First-principles data

The reaction O-[C5H10F3Si]* + Hf(NMe2)4 → O-Hf(NMe2)3* + [C5H10F3Si]NMe2 (Hf(NMe2)4 = tetrakis(dimethylamido)hafnium) at a full inhibitor layer of (dimethylamino)dimethyl(3,3,3-trifluoropropyl)silane (bound by SiMe2(C2H4CF3)(NMe2) + H* → SiC5H10F3* + C2H7N; 1.7 per nm²) on amorphous HfO2 with 6.7×10¹⁴ OH/cm² (1.19 nm² supercell, gas pressure 10 Pa) was studied in transition-state theory on optB88-vdW//r²SCAN+rVV10 (remark: not checked against measurements; an unconfirmed saddle; one patch of a glass that a learned potential made; other bonds change too; with estimated vibrations), where its log10 of the surface reaction rate constant relative to the adsorbed state, k in s⁻¹, T = 250 °C equals -6.5.